| Crystal | Space group | Theory | Result |
|---|---|---|---|
| BaAg2S2 | P-3m1 | DFT (PBE) | theoretical minimum direct band gap 0.978 eV |
| HfZr2CN2 | P3m1, No. 156 | DFT (PBEsol) | enthalpy of formation -1.63 eV per atom |